First-principles data

SnGeSe2 [Pmc21], -2% uniaxial strain along [100] by rev-vdW-DF2 => computed bandgap 0.5 eV
MnB2 [P6/mmm] by PET-OMat-S (machine-learned potential) (remark: not the ground state) => E_form -0.3 eV/atom; vs measured: formation enthalpy = -94.1 kJ/mol, or -0.325 eV/atom (hexagonal, 298.15 K)
beta-SiC by DFT (r2SCAN) (remark: doubtful: it includes the strain energy of another functional's geometry) => total energy with respect to the R3m structure 0.06 meV per atom
Ni8GeSi7 [Pm], +2% biaxial strain in the (100) plane by MACE-MPA-0 (machine-learned potential) => E_strain 6.836 meV per atom, mean in-plane normal stress in the tension-positive convention 4.298 GPa